Relaxed structures from a DFT study of interstitial N at the C core of the basal 30° Shockley partial in SiC (P63mc)

They can include metastable forms and reference structures, such as a clean host or a free molecule. Learned potentials proposed many of the starting structures, and made any amorphous part.

The defect in the dipole's cell (C448NSi448, charge -1), relaxed in r2SCAN:
897
Lattice="19.1785 -20.1684 -0.681 18.2296 20.1684 0.7312 0 0 12.3107" pbc="T T T"
C 19.057 -2.834 0.148
Si 20.819 -2.198 0.126
C 15.414 -0.331 0.07
Si 11.824 0.237 0.08
C 17.266 -17.957 0.196
Si 20.827 -17.328 0.203
C 20.899 -5.352 0.237
Si 19.107 -4.728 0.221
C 13.746 -2.868 0.249
C 24.434 -2.799 0.181
Si 15.492 -2.218 0.173
Si 26.209 -2.137 0.195
C 15.549 -15.436 0.286
C 20.879 -15.436 0.255
Si 19.108 -14.807 0.262
C 19.136 -12.912 0.291
C 24.486 -12.902 0.32
Si 15.584 -12.291 0.323
Si 20.92 -12.285 0.293
C 15.594 -10.41 0.322
C 20.93 -10.394 0.302
Si 17.369 -9.773 0.299
Si 22.712 -9.757 0.325
C 12.037 -7.905 0.347
C 17.365 -7.881 0.279
C 22.706 -7.857 0.317
Si 15.585 -7.263 0.29
Si 20.919 -7.242 0.281
C 15.568 -5.38 0.259
Si 13.784 -4.76 0.292
Si 24.474 -4.694 0.276
Si 10.291 -2.444 0.252
C 13.804 -12.908 0.361
Si 26.284 -12.3 0.365
C 10.257 -10.398 0.422
C 26.285 -10.395 0.388
Si 12.038 -9.782 0.37
Si 10.255 -7.295 0.408
Si 26.285 -7.209 0.393
C 10.256 -5.43 0.403
C 26.282 -5.297 0.358
Si 28.07 -9.765 0.454
C 28.067 -7.852 0.479
Si 8.481 -4.793 0.5
Si 29.896 -4.699 0.545
N 10.105 0.125 0.544
C 31.674 -5.35 0.599
C 8.494 -2.921 0.561
C 29.941 -2.801 0.604
C 3.221 -2.841 0.674
Si 5.002 -2.214 0.662
Si 31.754 -2.192 0.692
C 5.062 -0.317 0.77
C 31.879 -0.298 0.839
Si 3.318 0.319 0.789
Si 35.419 0.321 0.843
Si 8.499 0.408 0.801
Si 30.142 0.343 0.911
C 3.413 2.211 0.886
C 30.201 2.241 1.025
Si 33.737 2.844 0.963
Si 6.99 2.868 0.975
C 7.049 4.745 1.011
Si 5.279 5.37 0.974
C 8.734 2.261 1.065
Si 28.479 2.97 1.14
Si 10.691 5.297 1.131
Si 32.015 5.372 1.068
C 10.687 7.217 1.13
C 28.489 4.825 1.161
Si 26.709 5.419 1.238
C 26.707 7.294 1.229
Si 12.47 7.852 1.208
Si 28.487 7.901 1.169
C 12.464 9.756 1.218
Si 24.926 10.398 1.225
C 24.929 12.277 1.22
C 24.999 2.252 1.313
Si 12.514 2.775 1.335
C 12.492 4.684 1.259
C 23.182 4.752 1.319
Si 16.074 5.348 1.325
Si 21.403 5.372 1.339
C 16.052 7.247 1.284
C 21.383 7.265 1.308
Si 17.826 7.876 1.303
Si 23.152 7.896 1.282
C 17.818 9.766 1.293
C 23.149 9.776 1.264
Si 14.248 10.389 1.263
Si 19.596 10.4 1.292
C 14.254 12.291 1.284
C 19.604 12.293 1.301
Si 12.473 12.923 1.25
Si 17.829 12.915 1.31
Si 23.161 12.912 1.269
C 17.854 14.806 1.343
C 23.177 14.795 1.303
Si 16.082 15.438 1.342
Si 21.414 15.435 1.341
Si 25.075 0.353 1.434
C 14.342 2.186 1.413
C 19.71 2.216 1.423
Si 17.918 2.836 1.421
Si 23.224 2.865 1.368
C 17.865 4.727 1.355
C 16.132 17.334 1.404
Si 17.923 17.965 1.423
C 23.346 -0.297 1.522
Si 19.81 0.32 1.528
C 17.999 19.86 1.503
C 18.068 -0.322 1.566
Si 14.459 0.288 1.58
C 19.923 -17.956 1.729
Si 18.161 -17.328 1.744
C 16.398 -2.848 1.715
C 21.733 -2.822 1.688
Si 18.151 -2.21 1.674
Si 23.502 -2.181 1.685
C 12.698 -0.368 1.686
C 18.21 -15.438 1.796
Si 16.443 -14.806 1.825
Si 21.78 -14.805 1.805
C 21.81 -12.907 1.832
Si 18.249 -12.289 1.835
C 18.26 -10.402 1.838
Si 20.038 -9.765 1.838
C 14.699 -7.887 1.839
C 20.032 -7.87 1.822
Si 18.249 -7.252 1.811
C 18.229 -5.365 1.772
C 23.583 -5.332 1.817
Si 16.443 -4.739 1.78
Si 21.783 -4.716 1.77
C 27.209 -2.72 1.815
Si 12.835 -2.237 1.78
C 16.469 -12.915 1.854
Si 12.923 -12.279 1.911
Si 23.598 -12.282 1.857
C 12.929 -10.404 1.902
C 23.606 -10.387 1.873
Si 14.704 -9.775 1.862
Si 25.392 -9.755 1.917
C 25.388 -7.843 1.922
Si 12.917 -7.272 1.872
Si 23.597 -7.227 1.861
C 12.903 -5.392 1.852
Si 11.125 -4.77 1.926
Si 27.192 -4.653 1.903
C 11.081 -2.858 1.914
Si 9.364 -9.779 1.97
C 9.362 -7.906 1.954
Si 7.59 -7.279 2.02
Si 28.966 -7.223 2.036
C 7.596 -5.409 2.047
C 28.977 -5.316 2.052
Si 5.841 -4.745 2.109
Si 7.659 -2.238 2.128
Si 29.053 -2.16 2.144
Si 32.582 -4.723 2.162
C 5.872 -2.852 2.175
C 32.633 -2.825 2.23
Si 2.348 -2.205 2.225
Si 34.432 -2.201 2.271
C 2.412 -0.309 2.308
C 7.704 -0.338 2.298
Si 0.662 0.321 2.325
Si 5.957 0.309 2.333
Si 27.636 0.549 2.346
C 34.519 -0.306 2.37
Si 32.762 0.328 2.405
Si 4.317 2.837 2.45
C 29.274 -0.294 2.455
C 6.081 2.203 2.474
C 32.843 2.218 2.497
C 4.375 4.731 2.498
Si 9.748 2.758 2.641
Si 31.091 2.859 2.566
C 9.783 4.672 2.646
C 31.123 4.747 2.613
Si 7.989 5.328 2.572
C 8.002 7.238 2.593
C 27.62 2.368 2.703
Si 29.369 5.416 2.692
C 29.376 7.292 2.7
Si 9.791 7.854 2.659
C 9.786 9.761 2.683
Si 11.569 10.394 2.748
Si 25.852 2.917 2.822
C 25.827 4.79 2.795
Si 13.389 5.325 2.797
Si 24.053 5.396 2.842
C 13.374 7.232 2.762
C 18.721 7.256 2.849
C 24.042 7.281 2.819
Si 15.152 7.864 2.811
Si 20.492 7.885 2.844
Si 25.816 7.902 2.774
C 15.144 9.76 2.808
C 20.486 9.771 2.829
C 25.814 9.774 2.756
Si 16.925 10.394 2.829
Si 22.262 10.404 2.808
C 11.57 12.302 2.774
C 16.932 12.292 2.844
C 22.268 12.292 2.811
Si 15.153 12.915 2.833
Si 20.497 12.917 2.841
C 11.587 2.14 2.882
C 22.359 2.23 2.926
Si 15.235 2.819 2.939
Si 20.578 2.848 2.948
C 15.189 4.713 2.864
C 20.528 4.736 2.89
Si 18.744 5.36 2.886
C 15.179 14.808 2.865
C 20.518 14.803 2.874
Si 18.751 15.437 2.892
C 26.056 -0.247 2.988
Si 22.449 0.335 3.042
C 17.04 2.206 2.968
C 18.794 17.331 2.952
C 15.414 -0.336 3.118
C 20.705 -0.311 3.086
Si 17.154 0.309 3.079
C 19.055 -2.834 3.228
Si 15.494 -2.224 3.241
Si 20.817 -2.198 3.206
C 17.265 -17.957 3.274
Si 20.823 -17.327 3.283
C 20.878 -15.437 3.334
Si 19.107 -14.806 3.341
C 15.568 -5.381 3.334
C 20.898 -5.352 3.316
Si 19.106 -4.728 3.3
C 13.749 -2.875 3.312
C 24.451 -2.786 3.258
Si 26.238 -2.117 3.278
Si 11.777 0.249 3.251
C 15.549 -15.436 3.363
C 13.805 -12.907 3.439
C 19.136 -12.911 3.37
C 24.494 -12.915 3.396
Si 15.584 -12.29 3.399
Si 20.92 -12.285 3.372
C 15.593 -10.407 3.396
C 20.93 -10.395 3.381
Si 12.037 -9.778 3.446
Si 17.369 -9.772 3.376
Si 22.712 -9.758 3.404
C 12.034 -7.898 3.424
C 17.364 -7.881 3.355
C 22.706 -7.858 3.396
Si 15.584 -7.263 3.368
Si 20.918 -7.242 3.36
C 26.284 -5.297 3.434
Si 13.787 -4.761 3.369
Si 24.481 -4.688 3.353
C 10.257 -10.395 3.5
C 26.286 -10.397 3.467
Si 28.07 -9.765 3.532
Si 10.253 -7.29 3.475
Si 26.286 -7.209 3.47
C 10.249 -5.422 3.476
C 28.067 -7.852 3.556
Si 8.479 -4.787 3.579
Si 29.895 -4.7 3.627
C 8.472 -2.911 3.647
Si 10.23 -2.314 3.56
C 31.673 -5.35 3.677
C 3.216 -2.842 3.748
C 29.937 -2.803 3.695
Si 4.994 -2.215 3.734
Si 31.749 -2.188 3.777
C 5.041 -0.319 3.838
C 31.86 -0.294 3.936
Si 3.304 0.319 3.861
Si 8.571 0.272 3.881
Si 35.42 0.321 3.921
Si 30.102 0.351 4.006
C 3.407 2.21 3.967
Si 7.021 2.813 4.043
Si 33.737 2.845 4.041
C 10.205 -0.505 4.14
C 8.798 2.149 4.115
C 30.204 2.239 4.109
C 7.072 4.707 4.088
Si 5.291 5.352 4.052
Si 32.016 5.372 4.146
Si 7.108 7.867 4.126
Si 28.474 2.926 4.227
C 28.485 4.8 4.242
Si 10.696 5.304 4.207
C 10.689 7.22 4.209
Si 28.486 7.904 4.247
C 12.498 4.688 4.329
Si 26.711 5.414 4.316
C 26.708 7.292 4.307
Si 12.472 7.853 4.286
C 12.465 9.756 4.296
C 23.149 9.776 4.342
Si 14.248 10.39 4.34
Si 24.926 10.399 4.302
C 24.928 12.278 4.298
Si 12.473 12.923 4.328
Si 23.16 12.911 4.345
C 24.999 2.261 4.387
Si 12.526 2.789 4.411
Si 23.225 2.866 4.443
C 17.864 4.725 4.432
C 23.182 4.754 4.396
Si 16.073 5.346 4.402
Si 21.403 5.373 4.416
C 16.051 7.245 4.361
C 21.383 7.265 4.385
Si 17.826 7.875 4.381
Si 23.153 7.897 4.359
C 17.818 9.766 4.37
Si 19.596 10.399 4.37
C 14.254 12.292 4.362
C 19.604 12.293 4.379
Si 17.828 12.915 4.388
C 17.854 14.805 4.421
C 23.174 14.794 4.377
Si 16.083 15.438 4.42
Si 21.411 15.434 4.417
Si 25.115 0.37 4.495
C 14.355 2.189 4.484
C 19.707 2.216 4.501
Si 17.915 2.834 4.498
C 16.133 17.333 4.482
Si 17.923 17.965 4.502
C 18.051 -0.321 4.644
C 23.367 -0.288 4.582
Si 14.534 0.293 4.642
Si 19.801 0.32 4.607
C 17.999 19.86 4.584
C 12.842 -0.368 4.722
C 19.924 -17.958 4.809
Si 18.162 -17.329 4.823
C 18.226 -5.365 4.85
Si 21.786 -4.715 4.847
C 16.391 -2.846 4.794
C 21.738 -2.819 4.763
Si 18.147 -2.209 4.752
Si 23.508 -2.173 4.757
C 18.21 -15.439 4.875
Si 16.442 -14.806 4.903
Si 21.784 -14.808 4.882
C 16.468 -12.914 4.931
C 21.813 -12.91 4.91
Si 18.249 -12.289 4.913
Si 23.603 -12.29 4.934
C 18.259 -10.402 4.916
Si 14.707 -9.779 4.939
Si 20.037 -9.766 4.916
C 14.707 -7.898 4.916
C 20.03 -7.871 4.9
Si 18.247 -7.252 4.889
Si 23.598 -7.228 4.937
C 12.93 -5.425 4.929
C 23.585 -5.333 4.891
Si 16.439 -4.739 4.859
C 27.2 -2.73 4.896
Si 12.876 -2.262 4.855
Si 12.923 -12.277 4.987
C 12.929 -10.401 4.978
C 23.608 -10.392 4.95
Si 9.365 -9.774 5.047
Si 25.393 -9.756 4.995
C 9.364 -7.897 5.03
C 25.388 -7.844 4.999
Si 12.931 -7.289 4.951
Si 11.156 -4.839 4.998
Si 27.19 -4.657 4.982
C 11.168 -3.01 4.986
Si 7.589 -7.277 5.097
Si 28.966 -7.225 5.114
C 7.592 -5.405 5.122
C 28.974 -5.32 5.131
Si 5.832 -4.752 5.186
Si 32.584 -4.724 5.239
Si 7.606 -2.247 5.209
Si 29.023 -2.148 5.223
C 5.844 -2.866 5.252
C 32.637 -2.828 5.306
Si 2.352 -2.206 5.305
Si 34.434 -2.202 5.348
C 7.608 -0.356 5.338
C 2.422 -0.311 5.393
C 34.526 -0.307 5.446
Si 0.666 0.319 5.408
Si 5.921 0.306 5.398
C 29.163 -0.263 5.516
Si 32.773 0.33 5.474
C 6.092 2.194 5.547
Si 4.326 2.836 5.525
C 32.846 2.219 5.575
Si 31.095 2.862 5.64
C 4.382 4.726 5.575
Si 8.001 5.313 5.648
Si 9.796 2.738 5.704
C 9.794 4.656 5.714
C 31.125 4.749 5.69
C 8.006 7.227 5.67
Si 9.792 7.851 5.738
C 27.591 2.371 5.777
Si 29.37 5.418 5.761
C 13.373 7.229 5.84
C 29.377 7.292 5.774
C 9.786 9.759 5.762
C 25.815 9.776 5.833
Si 11.569 10.393 5.826
C 10.245 -0.52 5.897
C 11.637 2.151 5.949
Si 25.837 2.928 5.897
C 15.189 4.712 5.944
C 25.821 4.796 5.875
Si 13.39 5.322 5.878
Si 24.05 5.4 5.92
C 18.721 7.256 5.926
C 24.041 7.283 5.896
Si 15.152 7.863 5.888
Si 20.493 7.885 5.922
Si 25.817 7.903 5.851
C 15.143 9.759 5.885
C 20.486 9.771 5.907
Si 16.925 10.394 5.907
Si 22.262 10.404 5.886
C 11.57 12.302 5.852
C 16.932 12.291 5.922
C 22.269 12.293 5.889
Si 15.154 12.915 5.91
Si 20.497 12.917 5.919
C 15.18 14.807 5.943
C 25.95 -0.284 6.044
C 17.038 2.206 6.049
C 22.363 2.23 6.003
Si 15.233 2.819 6.021
Si 20.58 2.847 6.024
C 20.529 4.736 5.967
Si 18.745 5.36 5.963
C 20.519 14.804 5.952
Si 18.751 15.437 5.97
C 18.796 17.332 6.031
Si 22.461 0.336 6.108
Si 27.591 0.553 6.14
C 15.405 -0.332 6.22
C 20.715 -0.311 6.157
Si 11.876 0.257 6.181
Si 17.15 0.309 6.172
C 19.059 -2.834 6.302
C 24.434 -2.799 6.337
Si 15.496 -2.221 6.329
Si 20.821 -2.198 6.28
C 17.265 -17.957 6.353
Si 20.831 -17.331 6.361
C 15.549 -15.436 6.441
C 20.883 -15.44 6.411
Si 19.11 -14.808 6.419
C 19.138 -12.913 6.447
Si 20.923 -12.288 6.449
C 17.364 -7.881 6.434
Si 15.584 -7.263 6.446
Si 20.919 -7.242 6.436
C 15.567 -5.38 6.415
C 20.9 -5.352 6.392
Si 19.108 -4.728 6.376
Si 24.475 -4.694 6.431
C 13.751 -2.87 6.404
Si 26.21 -2.137 6.35
C 13.804 -12.908 6.516
C 24.499 -12.924 6.475
Si 15.583 -12.29 6.478
C 15.593 -10.407 6.476
C 20.931 -10.396 6.458
C 26.287 -10.401 6.544
Si 12.037 -9.779 6.525
Si 17.369 -9.772 6.454
Si 22.713 -9.76 6.481
C 12.035 -7.9 6.502
C 22.707 -7.859 6.472
Si 26.285 -7.21 6.549
C 26.282 -5.297 6.514
Si 13.785 -4.76 6.45
Si 10.258 -2.327 6.467
C 10.257 -10.398 6.575
Si 28.07 -9.767 6.61
C 28.067 -7.853 6.635
Si 10.253 -7.292 6.56
C 10.251 -5.424 6.557
Si 8.483 -4.786 6.649
Si 29.896 -4.699 6.7
C 8.491 -2.909 6.695
C 31.674 -5.35 6.754
C 3.221 -2.842 6.831
C 29.941 -2.801 6.76
Si 5.002 -2.218 6.819
Si 31.754 -2.192 6.848
Si 8.672 0.242 6.78
C 5.069 -0.325 6.932
C 31.879 -0.298 6.995
Si 3.323 0.314 6.951
Si 35.418 0.321 7.001
C 3.42 2.205 7.044
Si 30.142 0.343 7.066
Si 7.052 2.786 7.113
Si 33.736 2.844 7.119
Si 5.302 5.339 7.129
C 8.85 2.114 7.168
C 30.201 2.24 7.18
C 7.088 4.687 7.163
Si 32.015 5.372 7.223
Si 7.111 7.861 7.203
Si 28.479 2.97 7.296
C 28.489 4.825 7.316
Si 10.696 5.293 7.289
C 10.688 7.213 7.287
Si 28.487 7.9 7.323
C 12.498 4.684 7.412
Si 26.709 5.419 7.393
C 16.052 7.247 7.438
C 26.707 7.295 7.384
Si 12.471 7.852 7.363
Si 23.152 7.897 7.438
C 12.464 9.755 7.373
C 17.818 9.766 7.448
C 23.149 9.776 7.42
Si 14.248 10.389 7.418
Si 19.597 10.4 7.448
Si 24.926 10.399 7.38
C 14.254 12.291 7.439
C 24.928 12.279 7.375
Si 12.473 12.923 7.406
Si 23.16 12.911 7.425
C 24.999 2.252 7.468
Si 12.525 2.78 7.503
Si 23.224 2.865 7.523
C 17.866 4.727 7.509
C 23.182 4.753 7.474
Si 16.075 5.348 7.479
Si 21.403 5.373 7.495
C 21.383 7.265 7.463
Si 17.827 7.875 7.458
C 19.604 12.293 7.457
Si 17.829 12.915 7.466
C 17.854 14.805 7.499
C 23.176 14.793 7.459
Si 16.082 15.438 7.498
Si 21.413 15.433 7.497
Si 25.075 0.353 7.589
C 14.347 2.188 7.568
C 19.711 2.217 7.577
Si 17.919 2.836 7.574
C 16.132 17.334 7.561
Si 17.923 17.964 7.581
C 18.071 -0.321 7.715
C 23.346 -0.297 7.677
Si 14.467 0.292 7.736
Si 19.813 0.321 7.68
C 17.997 19.859 7.664
C 21.734 -2.822 7.843
Si 18.155 -2.209 7.828
Si 23.503 -2.181 7.84
C 12.691 -0.36 7.813
C 19.927 -17.959 7.884
Si 18.164 -17.329 7.899
C 18.23 -5.366 7.926
Si 16.445 -4.74 7.935
Si 21.784 -4.716 7.925
C 16.404 -2.848 7.868
Si 12.841 -2.242 7.938
C 18.211 -15.44 7.951
Si 16.444 -14.807 7.979
Si 21.791 -14.814 7.959
C 16.469 -12.916 8.008
C 21.816 -12.914 7.987
Si 18.25 -12.29 7.989
Si 23.605 -12.292 8.011
C 18.26 -10.403 7.992
C 23.608 -10.394 8.026
Si 14.703 -9.776 8.017
Si 20.038 -9.766 7.992
C 14.698 -7.888 7.994
C 20.032 -7.871 7.977
Si 12.917 -7.274 8.029
Si 18.249 -7.252 7.966
Si 23.598 -7.228 8.015
C 12.903 -5.392 8.007
C 23.584 -5.332 7.972
C 27.208 -2.72 7.97
Si 12.923 -12.279 8.065
C 12.929 -10.405 8.055
Si 9.363 -9.783 8.122
Si 25.393 -9.758 8.072
C 9.36 -7.913 8.102
C 25.388 -7.845 8.076
Si 11.122 -4.776 8.075
Si 27.192 -4.654 8.059
C 11.085 -2.864 8.058
Si 7.591 -7.278 8.173
Si 28.966 -7.223 8.191
C 7.6 -5.404 8.198
C 28.977 -5.317 8.207
Si 5.843 -4.748 8.264
Si 32.582 -4.723 8.318
C 5.88 -2.855 8.329
Si 7.673 -2.258 8.286
Si 29.052 -2.16 8.3
C 32.632 -2.825 8.386
Si 2.353 -2.207 8.383
Si 34.432 -2.202 8.426
C 7.828 -0.368 8.39
C 2.421 -0.312 8.468
C 34.518 -0.307 8.527
Si 0.668 0.319 8.484
Si 6.036 0.288 8.459
Si 27.636 0.549 8.502
C 29.274 -0.294 8.611
Si 32.761 0.328 8.561
C 6.127 2.177 8.621
Si 4.346 2.821 8.6
C 32.842 2.218 8.653
Si 31.09 2.859 8.721
C 4.392 4.715 8.652
Si 8.002 5.306 8.728
C 8.006 7.223 8.748
Si 9.792 2.716 8.799
C 9.791 4.643 8.794
C 31.123 4.747 8.768
Si 29.368 5.416 8.847
Si 9.792 7.848 8.816
C 9.786 9.757 8.839
C 27.62 2.368 8.859
C 13.375 7.234 8.916
C 29.376 7.291 8.855
Si 25.816 7.901 8.93
C 25.813 9.772 8.91
Si 11.569 10.392 8.903
C 11.57 12.301 8.929
C 11.62 2.131 9.042
Si 25.851 2.917 8.978
C 15.192 4.715 9.018
C 20.527 4.737 9.045
C 25.826 4.79 8.951
Si 13.393 5.329 8.954
Si 18.743 5.36 9.042
Si 24.053 5.396 8.997
C 18.72 7.256 9.004
C 24.041 7.28 8.974
Si 15.153 7.865 8.966
Si 20.492 7.885 9
C 15.144 9.76 8.963
C 20.486 9.771 8.985
Si 16.925 10.394 8.985
Si 22.262 10.404 8.964
C 16.932 12.292 9
C 22.269 12.292 8.967
Si 15.153 12.915 8.988
Si 20.497 12.917 8.997
C 15.179 14.808 9.021
C 20.519 14.803 9.031
Si 18.752 15.437 9.048
C 26.056 -0.247 9.143
C 17.046 2.207 9.122
C 22.359 2.23 9.081
Si 15.243 2.823 9.098
Si 20.578 2.848 9.103
C 18.797 17.331 9.109
C 20.705 -0.311 9.24
Si 17.162 0.31 9.229
Si 22.449 0.336 9.197
C 15.429 -0.333 9.263
C 17.266 -17.957 9.428
Si 20.834 -17.332 9.434
C 19.055 -2.834 9.383
C 24.451 -2.786 9.413
Si 15.5 -2.22 9.394
Si 20.817 -2.198 9.361
Si 26.237 -2.117 9.434
Si 11.843 0.239 9.419
C 15.55 -15.436 9.518
C 20.883 -15.441 9.487
Si 19.11 -14.809 9.495
C 19.138 -12.913 9.524
Si 20.922 -12.287 9.525
C 15.594 -10.41 9.549
C 20.93 -10.396 9.535
Si 17.37 -9.773 9.531
C 17.366 -7.882 9.51
C 22.706 -7.859 9.549
Si 15.587 -7.265 9.523
Si 20.918 -7.242 9.514
C 15.571 -5.382 9.488
C 20.899 -5.352 9.471
Si 13.79 -4.762 9.524
Si 19.106 -4.728 9.455
Si 24.48 -4.688 9.508
C 13.761 -2.873 9.462
C 13.805 -12.908 9.593
C 24.497 -12.92 9.553
Si 15.584 -12.292 9.553
C 26.286 -10.399 9.62
Si 12.038 -9.783 9.6
Si 22.712 -9.759 9.557
C 12.036 -7.907 9.578
Si 10.25 -7.307 9.624
Si 26.286 -7.209 9.625
C 10.244 -5.452 9.617
C 26.284 -5.297 9.589
C 10.256 -10.397 9.654
Si 28.07 -9.767 9.687
C 28.067 -7.853 9.711
Si 8.482 -4.796 9.74
Si 10.257 -2.362 9.693
C 31.673 -5.35 9.832
Si 29.895 -4.7 9.782
C 8.485 -2.922 9.81
C 29.937 -2.803 9.85
C 3.228 -2.84 9.904
Si 5.015 -2.217 9.892
Si 31.749 -2.188 9.932
C 5.097 -0.321 9.978
Si 8.644 0.237 10.046
Si 3.338 0.314 10.009
C 31.859 -0.294 10.091
Si 35.421 0.321 10.076
C 3.424 2.205 10.116
C 10.284 -0.57 10.218
Si 30.102 0.351 10.161
Si 7.047 2.796 10.203
Si 33.737 2.845 10.196
C 7.082 4.695 10.245
Si 5.299 5.344 10.209
C 8.826 2.123 10.271
C 30.203 2.238 10.264
Si 32.016 5.372 10.3
Si 7.11 7.863 10.28
Si 28.473 2.926 10.383
C 28.485 4.8 10.398
Si 10.695 5.291 10.367
C 10.688 7.213 10.363
Si 12.471 7.85 10.441
Si 28.486 7.902 10.402
C 24.999 2.261 10.542
C 12.503 4.695 10.481
Si 26.711 5.413 10.471
C 16.051 7.246 10.516
C 21.383 7.265 10.54
C 26.708 7.291 10.462
Si 17.826 7.875 10.536
Si 23.152 7.897 10.515
C 12.464 9.754 10.451
C 17.818 9.766 10.526
C 23.149 9.776 10.497
Si 14.248 10.389 10.496
Si 19.596 10.399 10.526
Si 24.927 10.399 10.457
C 14.253 12.291 10.517
C 19.604 12.293 10.535
C 24.93 12.279 10.452
Si 12.473 12.922 10.483
Si 17.829 12.915 10.544
Si 23.162 12.912 10.502
C 23.179 14.795 10.534
C 14.371 2.199 10.64
Si 12.54 2.795 10.576
Si 23.224 2.866 10.598
C 17.864 4.726 10.588
C 23.181 4.753 10.551
Si 16.073 5.346 10.559
Si 21.403 5.373 10.572
C 17.854 14.805 10.577
Si 16.083 15.438 10.575
Si 21.416 15.435 10.574
C 16.133 17.333 10.637
C 23.366 -0.288 10.738
Si 25.114 0.37 10.65
C 19.708 2.216 10.657
Si 17.916 2.834 10.655
Si 17.924 17.964 10.657
C 18 19.859 10.739
C 18.052 -0.32 10.799
Si 14.555 0.302 10.795
Si 19.802 0.32 10.762
C 16.391 -2.845 10.949
C 21.737 -2.819 10.918
Si 18.146 -2.208 10.908
Si 23.507 -2.173 10.912
C 12.891 -0.348 10.876
C 19.928 -17.958 10.96
Si 18.164 -17.329 10.976
C 18.211 -15.44 11.029
Si 21.782 -14.807 11.036
Si 18.247 -7.252 11.044
C 18.226 -5.365 11.005
C 23.585 -5.332 11.046
Si 16.439 -4.738 11.013
Si 21.785 -4.715 11.002
Si 12.876 -2.25 11.007
Si 16.443 -14.807 11.057
C 16.468 -12.915 11.086
C 21.811 -12.908 11.064
Si 12.924 -12.279 11.143
Si 18.249 -12.29 11.067
Si 23.599 -12.284 11.087
C 12.93 -10.404 11.134
C 18.259 -10.402 11.07
C 23.607 -10.388 11.102
Si 14.711 -9.785 11.094
Si 20.037 -9.766 11.07
Si 25.392 -9.755 11.149
C 14.716 -7.909 11.071
C 20.031 -7.871 11.055
Si 12.942 -7.307 11.105
Si 23.598 -7.227 11.091
C 12.951 -5.455 11.082
Si 11.175 -4.898 11.129
Si 27.19 -4.657 11.137
C 11.215 -3.111 11.076
C 27.199 -2.73 11.051
Si 9.365 -9.777 11.203
C 9.365 -7.902 11.186
C 25.388 -7.843 11.154
Si 7.591 -7.28 11.253
Si 28.966 -7.225 11.269
C 7.594 -5.411 11.281
C 28.974 -5.32 11.286
Si 5.839 -4.747 11.344
Si 32.584 -4.724 11.394
C 5.863 -2.858 11.413
Si 7.642 -2.233 11.39
Si 29.023 -2.148 11.379
C 32.637 -2.828 11.461
Si 2.358 -2.206 11.458
Si 34.434 -2.201 11.502
C 2.433 -0.31 11.537
C 7.666 -0.337 11.538
C 34.526 -0.307 11.601
Si 0.673 0.319 11.557
Si 5.954 0.31 11.557
Si 32.773 0.33 11.629
C 29.162 -0.263 11.672
C 6.092 2.205 11.704
C 32.846 2.219 11.73
Si 4.327 2.838 11.677
C 4.378 4.73 11.73
C 10.439 -0.835 11.796
Si 31.095 2.862 11.795
C 31.125 4.749 11.845
Si 7.997 5.319 11.806
C 8.004 7.232 11.825
C 27.591 2.371 11.932
Si 9.787 2.712 11.895
C 9.787 4.653 11.874
Si 29.37 5.418 11.916
C 29.376 7.292 11.929
Si 9.791 7.851 11.892
C 9.786 9.759 11.916
C 25.821 4.796 12.03
Si 13.388 5.322 12.035
C 13.372 7.23 11.997
Si 15.151 7.863 12.044
Si 25.816 7.902 12.006
C 15.143 9.759 12.041
C 25.815 9.775 11.988
Si 11.569 10.393 11.981
Si 22.263 10.404 12.041
C 11.57 12.302 12.007
C 22.27 12.293 12.044
C 11.65 2.164 12.089
Si 25.837 2.928 12.052
C 15.189 4.715 12.102
C 20.528 4.736 12.123
Si 18.744 5.36 12.119
Si 24.05 5.4 12.075
C 18.721 7.256 12.082
C 24.041 7.283 12.052
Si 20.493 7.885 12.078
C 20.486 9.771 12.062
Si 16.925 10.393 12.062
C 16.932 12.291 12.077
Si 15.154 12.914 12.066
Si 20.498 12.917 12.074
C 15.18 14.807 12.098
C 20.52 14.804 12.107
Si 18.753 15.438 12.125
C 25.949 -0.285 12.199
C 17.041 2.207 12.206
C 22.362 2.23 12.159
Si 15.235 2.821 12.179
Si 20.579 2.847 12.18
C 18.799 17.332 12.185
C 20.713 -0.311 12.314
Si 17.153 0.31 12.33
Si 22.46 0.336 12.264
Si 27.591 0.553 12.296
